{"compound": "cubic CuW2Ta", "space_group": "Fm-3m, #225", "method": "PBEsol+SOC", "density of states within about 0.2 eV of the Fermi level [states/eV per atom]": 0.941}
{"compound": "rhombohedral V2Ti3", "space_group": "R-3m, #166", "method": "MACE-MPA-0 (machine-learned potential)", "bulk modulus [GPa]": 104}